Compound, Space group, Case, Method, Result, measured
PdTl2, I4/mcm, -, r²SCAN+rVV10, mass density 12.98 g/cm^3; decomposition energy (negative if stable) -5 meV/atom; cohesive energy E_c 3.23 eV/atom; density of states at the Fermi energy 0.40 per eV per atom, -
TlCuSc2Se4, R3m, -, DFT (r2SCAN), mass density 5.89 g/cm^3; cohesive energy E_c 4.38 eV/atom, -
Hf2Ti5Al13, Pmm2, -, DFT (r2SCAN), mass density 4.83 g/cm^3; decomposition energy (negative if stable) 22 meV/atom; cohesive energy E_c 4.60 eV/atom; density of states at the Fermi energy 0.38 per eV per atom, -
TlPbOF, P4/nmm, -, r²SCAN+rVV10, mass density 8.75 g/cm^3; decomposition energy (negative if stable) 26 meV/atom; cohesive energy E_c 3.85 eV/atom, -
NaInSe2, R-3m, -, DFT (r2SCAN), mass density 5.10 g/cm^3; decomposition energy (negative if stable) -45 meV/atom; cohesive energy E_c 3.14 eV/atom, -
kagome CoSn, -, -, DFT (r2SCAN), mass density 8.85 g/cm^3, -
NaNi3O6, Cm, -, r²SCAN+U, mass density 4.26 g/cm^3, -
NiHg, Pm-3m, -, DFT (PBE), mass density 13.79 g/cm^3; decomposition energy (negative if stable) 203 meV/atom; cohesive energy E_c 2.26 eV/atom; density of states at the Fermi energy 0.65 per eV per atom, "NiHg (AuCu (L1_0) type, P4/mmm): density = 15.4 g/cm³ (X-ray density, X-ray diffraction)"
ThBrF3, Pnma, -, r²SCAN+rVV10, mass density 7.18 g/cm^3; decomposition energy (negative if stable) -28 meV/atom; cohesive energy E_c 5.96 eV/atom, -
GdY2Cd3, P4/mmm, -, DFT (r2SCAN), mass density 7.08 g/cm^3; decomposition energy (negative if stable) 2 meV/atom; cohesive energy E_c 2.96 eV/atom; density of states at the Fermi energy 0.81 per eV per atom, -
Hf2CS2, R3m, no spin, r²SCAN+rVV10, mass density 7.90 g/cm^3; cohesive energy E_c 6.65 eV/atom; density of states at the Fermi energy 0.149 per eV per atom, -
MgNiP, Pnma, -, DFT (r2SCAN), mass density 4.70 g/cm^3; decomposition energy (negative if stable) 22 meV/atom; cohesive energy E_c 3.90 eV/atom; density of states at the Fermi energy 0.42 per eV per atom, -
Li11Ta3O12F2, P1, -, r²SCAN+rVV10, mass density 5.59 g/cm^3; decomposition energy (negative if stable) 20 meV/atom; cohesive energy E_c 5.61 eV/atom, -
MgAl6SiC4O4, P3m1, -, DFT (r2SCAN), mass density 3.05 g/cm^3; decomposition energy (negative if stable) 70 meV/atom; cohesive energy E_c 5.85 eV/atom, -
KLiNb2O4, P-3m1, -, DFT (r2SCAN), mass density 5.56 g/cm^3; decomposition energy (negative if stable) 20 meV/atom; cohesive energy E_c 5.79 eV/atom, -
Ba2CuAu, Amm2, -, DFT (PBE), mass density 6.57 g/cm^3; decomposition energy (negative if stable) 26 meV/atom; cohesive energy E_c 2.97 eV/atom; density of states at the Fermi energy 0.75 per eV per atom, -